ScIr3H (Pm-3m), gap: HSE06, wavelength: 365, period: 100, width: 30, height: 150 by r2SCAN, with independent particles -> optical constant n of the film at a wavelength of 365 nm 3.97, optical constant k of the film at 365 nm 3.48